DFT results

1. CaMg15Si8 in No. 216, temperature: 300, doping: 20: r2SCAN p-type Fermi surface complexity factor N_v*K* at 10²⁰ cm⁻³ and 300 K 9.7, p-type PF_max (300 K, τ = 10 fs) 26.5 μW/(cm K²), doping-optimized p-type power factor along the most favorable axis at 300 K for a 10 fs scattering time 26.5 μW/(cm K²), p-type power factor anisotropy at 300 K (best-axis peak over worst-axis value at the same doping) 1.0